DFT results

## rock-salt LaS (space group Fm3̄m, cubic)
vdW-DF2 results
remark: the same as its TO mode, since it is a metal in this method
Γ-point LO phonon wavenumber: 232 1/cm

## sulvanite (Cu₃VS₄)
revPBE results
remark: the highest of several
Γ-point LO phonon wavenumber: 438 1/cm

## monoclinic LaVO₄
DFT (PBEsol) results
remark: the highest of several in any direction
Γ-point LO phonon wavenumber: 928 1/cm

## TiS3 (space group P21/m)
RPBE results
remark: the highest of several in any direction
Γ-point LO phonon wavenumber: 552 1/cm

## 1T-ZrSe₂
hybrid DFT (HSE06) results
remark: the highest of several in any direction
Γ-point LO phonon wavenumber: 268 1/cm

## PbFCl-type BiOBr
PBE0 results
remark: the highest of several in any direction
Γ-point LO phonon wavenumber: 540 1/cm

## ilmenite-type NiTiO₃
r²SCAN+D3 results
remark: the highest of several in any direction; with HSE06's ε∞
Γ-point LO phonon wavenumber: 805 1/cm

## wolframite-type MgWO₄
HSEsol results
remark: the highest of several in any direction
Γ-point LO phonon wavenumber: 957 1/cm

## YbPO₄ (space group I4₁/amd, tetragonal)
r²SCAN+rVV10 results
remark: the highest of several in any direction; with HSE06's ε∞
Γ-point LO phonon wavenumber: 1217 1/cm

## tetragonal spinel ZnMn₂O₄
revPBE+D3 results
remark: the highest of several in any direction
Γ-point LO phonon wavenumber: 669 1/cm

## chalcopyrite ZnGeP2 (space group I-42d)
r²SCAN0 results
remark: the highest of several in any direction
Γ-point LO phonon wavenumber: 424 1/cm

## YVO₄ (space group I4₁/amd, tetragonal)
DFT (PBEsol) results
remark: the highest of several in any direction
Γ-point LO phonon wavenumber: 952 1/cm

## scheelite-type SrMoO₄ (space group I4₁/a, tetragonal)
DFT (PBE) results
remark: the highest of several in any direction
Γ-point LO phonon wavenumber: 884 1/cm

## matlockite-type BiOI
HSEsol results
remark: the highest of several in any direction
Γ-point LO phonon wavenumber: 518 1/cm

## HgCl (space group I4/mmm, tetragonal)
DFT (LDA) results
remark: the highest of several in any direction
Γ-point LO phonon wavenumber: 277 1/cm

## orthorhombic Sb₂Se₃
BLYP results
remark: it relaxed far from the starting structure; the highest of several in any direction
Γ-point LO phonon wavenumber: 220 1/cm

## cubic perovskite KCoF₃
DFT (PBE) results
remark: the highest of several
Γ-point LO phonon wavenumber: 460 1/cm

## KNb₃O₈ (space group Cmcm, orthorhombic)
DFT (PBEsol) results
remark: the highest of several in any direction
Γ-point LO phonon wavenumber: 982 1/cm

## cubic SiP₂O₇ (space group Pa3̄, cubic)
HSE06+D3 results
remark: the highest of several
Γ-point LO phonon wavenumber: 1378 1/cm

## Ruddlesden-Popper Sr₂TiO₄
DFT (r2SCAN) results
remark: the highest of several in any direction
Γ-point LO phonon wavenumber: 727 1/cm

## WOCl₄ (space group I4, tetragonal)
r²SCAN0 results
remark: the highest of several in any direction
Γ-point LO phonon wavenumber: 987 1/cm

## cubic BaZrO₃ (space group Pm3̄m, cubic)
hybrid DFT (HSE06) results
remark: the highest of several
Γ-point LO phonon wavenumber: 696 1/cm

## tetragonal BiOCl (space group P4/nmm)
B3LYP results
remark: it relaxed far from the starting structure; the highest of several in any direction
Γ-point LO phonon wavenumber: 537 1/cm

## anatase TiO2 (space group I41/amd)
r²SCAN0 results
remark: the highest of several in any direction
Γ-point LO phonon wavenumber: 912 1/cm